Calculations on Mo_Ir in CsCl-type IrAl (12.5% Mo substitution) with HSE06 yield a mean density of states in a window of roughly ±0.4 eV centred on EF of 0.310 states/eV per atom.
With HSE06, we obtain for the (010) facet of ScHfGe₄ in Amm2 (slab thickness = 3.8 Å) a calculated bandgap of 0.00 eV.